| Crystal | Symmetry | Theory | Remark | Mixing energy relative to TeOSe and TeOS in the P21/m structure [meV per atom] |
|---|---|---|---|---|
| Te2O2SeS | Pm | r²SCAN | doubtful: it includes the strain energy of another functional's geometry | 2.626 |